## Ta3Nb2 (I4/mmm), neutral Nb vacancy, 25-atom cell, Nb-rich
DFT-HSE06 results
remark: doubtful: it includes the strain energy of another functional's geometry
E_form: 3.48 eV

## Y2TiNbSi2 (P-4m2)
DFT-HSE06 results
average DOS within approximately ±0.4 eV of the Fermi level: 0.472 states/eV per atom
spin polarization near E_F: 16.64 %
maximum atom-resolved spin moment: 0.413 Bohr magnetons